{"compound": "Ba3Al2Sn2", "space_group": "Immm", "method": "r2SCAN+SOC", "remark": "doubtful: it includes the strain energy of another functional's geometry", "formation energy from the elements [eV per atom]": -0.6}
{"compound": "Fr4OCl2", "space_group": "I4/mmm", "method": "r2SCAN+D4", "formation energy from the elements [eV per atom]": -1.7}
{"compound": "MnFe2B", "space_group": "I-4", "method": "DFT-r2SCAN", "formation energy from the elements [eV per atom]": -0.1}
{"compound": "BaSr3Ni2O8", "space_group": "Amm2", "method": "DFT-PBEsol", "formation energy from the elements [eV per atom]": -2.0}
{"compound": "Fr5Br2I3", "space_group": "C2/m", "method": "DFT-r2SCAN", "formation energy from the elements [eV per atom]": -1.9}
{"compound": "TlHgCl3", "space_group": "Pnma", "method": "DFT-r2SCAN", "formation energy from the elements [eV per atom]": -1.0}
{"compound": "Cr3Pd2", "space_group": "I4/mmm", "method": "DFT-r2SCAN", "formation energy from the elements [eV per atom]": 0.3}
{"compound": "BaSe3", "space_group": "Cmcm", "method": "DFT-PBEsol", "formation energy from the elements [eV per atom]": -1.0}
{"compound": "Zr2Co2Al", "space_group": "Immm", "method": "DFT-HSE06", "remark": "doubtful: it includes the strain energy of another functional's geometry", "formation energy from the elements [eV per atom]": -0.2}
{"compound": "Y4BiTe3", "space_group": "Cmmm", "method": "SOGGA11", "formation energy from the elements [eV per atom]": -1.6}
{"compound": "Ta2Pt", "space_group": "I4/mcm", "method": "DFT-HSE06", "remark": "doubtful: it includes the strain energy of another functional's geometry", "formation energy from the elements [eV per atom]": -0.5}
{"compound": "SiGe2Sb3Te9", "space_group": "Cm", "method": "r2SCAN+rVV10", "remark": "doubtful: it includes the strain energy of another functional's geometry", "formation energy from the elements [eV per atom]": 0.0}